DFT results

| crystal | space group | case | method | remark | result |
|---|---|---|---|---|---|
| ordered In0.5Al0.5Sb (11-20) | R3m | film thickness 6.7 Å | HSE06@PBE | - | EA 4.40 eV |
| intermetallic MgYCu4 | F-43m | Au-for-Cu substitution, substitution level 1/16 | HSE06 hybrid DFT | - | N(E) within ~0.4 eV of EF 0.342 states/eV per atom |
| intermetallic Pt4Pd5Zn4 | - | slab model of the (110) surface, around 14 Å in thickness, indices relative to the ordered structure's axes, outermost Pt exchanged for Ni | HISS | doubtful | maximum local spin moment 1.005 μ_B |
| zirconium ruthenium silicide Zr4Ru7Si6 | Im-3m | neutral Ru vacancy (12-fold site), 34-atom simulation cell, with respect to the elemental phases | r²SCAN+D3(BJ) | - | defect formation energy 2.12 eV |